With HSE06 with spin–orbit coupling, we obtain for conduction electrons in BaAg2S2 (P-3m1, #164) a Seebeck coefficient (1e+18 cm⁻³ doping, 900 K) of -447 uV/K, a Seebeck coefficient (1e+19 cm⁻³ doping, 900 K) of -254 uV/K and a Seebeck coefficient (1e+20 cm⁻³ doping, 900 K) of -98 uV/K.